Calculated properties

1. Hf$_{2}$TiS$_{3}$Se$_{3}$ (#146): B1WC calculated smallest direct gap 1.605 eV
2. Cd4GeSiO8 (P2/m), +1.6% biaxial strain in the (010) plane: PBE0-1/3 calculated smallest direct gap 3.666 eV
3. orpiment (As$_{2}$S$_{3}$) (#14), -1.2% [001] uniaxial strain: GW (G₀W₀@HSE06) calculated smallest direct gap 3.305 eV; vs lab value: unstrained As2S3 (phase not stated): smallest direct gap = 2.8 eV (single crystal, absorption)
4. ordered In$_{0.5}$Ga$_{0.5}$S$_{0.5}$Se$_{0.5}$ (#31), (001) biaxial strain, ε = -2%: HSE06@PBE calculated smallest direct gap 2.361 eV
5. CsNa2VSe4 (I-42m): HSE06 calculated smallest direct gap 2.030 eV
6. SnZr$_{2}$S$_{6}$ (#164), (0001) biaxial strain, ε = -3.6%: LDA calculated smallest direct gap 1.235 eV
7. pyrochlore Sn$_{2}$Bi$_{2}$O$_{7}$: M08-SO calculated smallest direct gap 6.640 eV, median energy of the optical transitions 10.34 eV
8. VInO$_{4}$-V, +2% (100) biaxial strain, out-of-plane dimension fixed: PBEsol calculated smallest direct gap 1.556 eV
9. Ca2ZrSnO6 (Pmm2), on the lattice of Pb2ZrSnO6: GW (G₀W₀@PBEsol) calculated smallest direct gap 4.528 eV
10. Mg2SnSe4 (Cmc21): rSCAN calculated smallest direct gap 0.866 eV
11. TlSe-type InTlTe$_{2}$, (100) biaxial strain, ε = -3%: GW (G₀W₀@PBE) calculated smallest direct gap 1.153 eV
12. C4H6O2S2 (P-1), at 3 GPa: PBEsol+D3(BJ) calculated smallest direct gap 2.440 eV